Simulation summary

| Formula | Space group | Case | experiment | Theory | Remark | Result |
|---|---|---|---|---|---|---|
| Co6AlGa | #123 | (110) biaxial strain, ε = +0.75% | - | r2SCAN | - | net moment 1.19 μB/atom |
| Li3AcSb2 | P-3m1 | - | - | MS0 | - | mean electron mass 0.24 m_e |
| niobium monosulfide | #187 | uniaxial strain ε = -0.75% along [1-100] | - | rev-vdW-DF2 | - | density of states within about 0.2 eV of the Fermi level 0.626 states/eV per atom; mean Fermi velocity 5.589 10⁵ m/s; energy relative to the unstrained cell 0.641 meV/atom; uniaxial stress, positive in tension -1.693 GPa |
| NaLaTi2O6 | P4/mmm | +2% biaxial strain in the (100) plane | - | HSE03 | - | computed band gap 3.04 eV |
| Al4P3As | #160 | - | - | TASK | - | computed smallest direct gap 3.216 eV |
| HfNbS4 | #164 | uniaxial strain ε = +0.8% along [1-100] | - | r2SCAN+rVV10 | - | mean transverse strain -0.155 % |
| Ni12In2AlGa | #139 | under biaxial strain of -2.4% in the (001) plane, other dimensions fixed | - | PET-OMat-S (machine-learned potential) | - | energy relative to the unstrained cell 16.74 meV/atom; mean in-plane stress, positive in tension -9.774 GPa |
| Sc2ZrNiCu2Ga3 | #44 | - | - | HISS | doubtful: it includes the strain energy of another functional's geometry | energy relative to the Amm2 order -1.582 meV/atom |
| TiMo2S6 | #162 | - | - | rev-vdW-DF2 | - | volume 17.8 Å³/atom |
| PbAg2GeO4 | #23 | - | - | SevenNet-0 (machine-learned potential) | without LO-TO splitting | top optical phonon 616 cm-1 |
| VRu7 | #225 | - | - | HISS | - | computed band gap 0.00 eV |
| BiSbO2Se | Cmmm | - | - | mBJ | - | computed band gap 0.42 eV |
| Mo5Mn3 | #123 | - | - | r2SCAN | doubtful | density of states within about 0.2 eV of the Fermi level 0.998 states/eV per atom; spin polarisation near the Fermi level 48.78 %; largest spin moment on one atom 3.269 μB |
| 2H-WS2 | P63/mmc | +3.6% shear strain between [11-20] and [1-100] | unstrained WS2 (P63/mmc): smallest direct gap = 1.98 eV (300 K, A exciton transition energy, exciton binding not added) | HSE06+D3 | - | computed smallest direct gap 2.383 eV; energy relative to the unstrained cell 7.575 meV/atom; shear stress 3.739 GPa |
| ZrAgZn2 | #225 | - | - | HSE06 | - | computed band gap 0.00 eV |
| Sr2Zn3Al | #187 | (11-20) biaxial strain, ε = +1% | - | PBEsol | doubtful | energy relative to the unstrained cell 1.068 meV/atom |
| L12 TaCo3 | - | +0.75% shear deformation between [001] and [110] | - | MS0 | - | density of states within about 0.2 eV of the Fermi level 0.535 states/eV per atom; mean Fermi velocity 3.228 10⁵ m/s; energy relative to the unstrained cell 0.406 meV/atom; shear stress 1.505 GPa |
| Li2Ge2S3 | #12 | - | - | r2SCAN | - | volume 20.5 Å³/atom |
| Cd2Pb4I11Br | #6 | - | - | LDA | - | computed band gap 1.68 eV |
| SnCl2F | I4/mmm | - | - | GLLB-SC | - | computed band gap 2.47 eV |
| Li5HF4 | #166 | (0001) biaxial strain, ε = +1.5% | - | HSE06 | - | computed smallest direct gap 7.023 eV; hole mass (harmonic mean over directions) 1.462 m_e; energy relative to the unstrained cell 1.378 meV/atom; mean in-plane stress, positive in tension 2.327 GPa |
| BTe | #42 | +2.25% shear deformation between [010] and [100] | - | TASK | doubtful | mean electron mass 0.37 m_e |
| EuAgTeF | P4/nmm | - | - | SOGGA | - | volume 20.7 Å³/atom |
| Ag2InBiI6 | R3 | - | - | r2SCAN | - | elastic Debye temperature 86.09 K |